Simulation summary

[DFT-r2SCAN] Cl6InTiTl2 (R-3): largest spin moment on one atom = 0.872 μB
[DFT-PBEsol] Cs2RbFeF6 (Fm-3m), (110) surface, 9.7 Å film: largest spin moment on one atom = 4.040 μB
[PBEsol+SOC] BaSr3O4 (Pm-3m), As substituting for O (next to 6 Sr), 1 in 16 (remark: doubtful: differences from other cells or methods may come from unequal k-meshes, smearings or other settings): largest spin moment on one atom = 0.284 μB
[BLYP] ilmenite-type magnesium metasilicate, Re_Mg, 1 in 14 (remark: doubtful: differences from other cells or methods may come from unequal k-meshes, smearings or other settings): largest spin moment on one atom = 0.755 μB